First-principles data

calcium pyrovanadate (Ca2V2O7) (space group P-1) by r²SCAN -> B0 76 GPa